Q: What does r2SCAN+rVV10 give for Nb2AgTe4 (Pm)?
A: The formation energy is -0.4 eV per atom.

Q: What does r2SCAN+rVV10 give for kotulskite (PdTe) (P63/mmc)?
A: The formation energy is -0.4 eV per atom.
When PdTe (P63/mmc) is measured, the formation enthalpy is -37.7 kJ/mol, or -0.195 eV/atom (kotulskite, 298.15 K).

Q: What does rev-vdW-DF2 give for Ga3Ru4W (R-3m)?
A: The formation energy is -0.3 eV per atom.

Q: What does DFT (r2SCAN) give for Sc8As4S3 (C2/m)?
A: The formation energy is -1.7 eV per atom.